B2GP-PLYP-D3(BJ)//ωB97X-D3(BJ) run on gaseous LaH(NEtMe)2, name: bis(ethylmethylamido)hydridolanthanum (remark: not checked against measurements) finished: ionisation energy (vertical) = 7.45 eV, first adiabatic ionization energy = 6.74 eV, vertical electron affinity (VEA) = 0.29 eV, EA_ad = 0.42 eV, vertical detachment energy of the anion = 0.57 eV
r2SCAN with a full core hole run on amorphous In-Ga oxide (In:Ga = 3:1), O atom (neighbours Ga at 1.91 Å (which has 4 O), In at 2.25 Å (5 O), In at 2.26 Å (5 O), In at 2.53 Å (6 O); 3.18 Å from the defect) at an O vacancy (charge +2; the missing O was bonded to 2 In and 2 Ga; nearest metals Ga at 2.3 Å, In at 2.3 Å, Ga at 2.4 Å, In at 2.6 Å and Ga at 3.4 Å), 1 eV broadening, energy scale calibrated to ZnO's measured peak (remark: such values missed their lab check; a learned potential made the glass; includes a lasting rearrangement of the glass) finished: O K-edge XANES onset energy at σ = 0.25 Mb = 531.80 eV, centroid energy of the O K-edge absorption spectrum between 528 and 548 eV = 537.86 eV, energy of the 1st of 2 peaks in the oxygen K-edge X-ray absorption spectrum = 533.4 eV, hν at the 2nd of 2 O K-edge absorption maxima = 538.0 eV
r2SCAN+rVV10 run on N-covered W(110) at a coverage of 1.2 N atoms/nm², starting from the clean surface, removal of one surface atom as W(g), 0.85 nm² cell (remark: not checked against measurements; an upper bound) finished: minimum removal energy over the sites sampled, any ligands coming from the surface = 9.62 eV
LAK + defect scattering theory run on VSi₂ (vanadium disilicide) [P6₂22], P on Si's site near Si on V's site (remark: not checked against measurements; only the initial slope, as a whole at.% may add far less) finished: direction-averaged residual resistivity per atomic percent in the dilute limit = 69.3 μΩ cm per at.%
LAK with a full core hole on r2SCAN geometries run on amorphous ternary oxide containing gallium and zinc in a mole ratio of 2 to 1, O atom (neighbours Ga at 1.89 Å (which has 4 O), Ga at 1.96 Å (5 O), Ga at 2.17 Å (5 O), Ga at 2.18 Å (5 O)), defect-free, quenched sample 2, 1 eV broadening, energy scale calibrated to ZnO's measured peak (remark: such values missed their lab check; a learned potential made the glass) finished: O K-edge XANES onset energy at σ = 0.25 Mb = 532.71 eV, centroid energy of the O K-edge absorption spectrum between 528 and 548 eV = 538.64 eV, energy of the 1st of 3 peaks in the oxygen K-edge X-ray absorption spectrum = 534.9 eV, hν at the 2nd of 3 O K-edge absorption maxima = 541.3 eV, O K-edge XAS peak energy E_peak (3rd of 3) = 546.3 eV
r2SCAN-D4/SMD//B3LYP-D4 run on the aqueous cleavage of the Si-N bond of SiF2-NH in the ring SiF2NH(SiH2NH) (a cluster model of silicon nitride) by HF, 3 further explicit waters, etchant at 1 mol/L, an alternative to the lowest path found, associative path (remark: this method missed its lab check; ωB97M-V's Si-N barriers are far below those from measured etch rates) finished: activation free energy at 25 °C (largest rise from the reactants or any earlier minimum) = 30.7 kJ mol⁻¹
r2SCAN with semicore states run on amorphous ternary oxide containing gallium and zinc in a mole ratio of 1 to 2, O atom (bonded to 1 Ga and 3 Zn at 1.90 to 2.12 Å), defect-free, quenched sample 5 (remark: such values missed their lab check; a learned potential made the glass; the sign means little, as η is near 1) finished: ¹⁷O quadrupole coupling constant (C_Q) = -3.26 MHz
RPBE//r2SCAN+rVV10 run on silanol-terminated SiO₂(101) in the α-cristobalite structure, αOH = 4.9 OH/nm² (single silanols only), reaction O-ZnMe* + O3 → O-Zn(OOOMe)* (oxidant's insertion; following O-H* + ZnMe2 → O-ZnMe* + CH4; the grafted Zn is bonded to one O of the surface), 1.63 nm² cell (remark: not checked against measurements; a spin crossing wasn't calculated; its electronic state is in doubt; one determinant describes ozone poorly; the surface has already gained unpaired spins) finished: transition-state energy relative to the adsorbed state = -0.01 eV, ΔE‡_overall, largest rise from any state to a subsequent one = 0.20 eV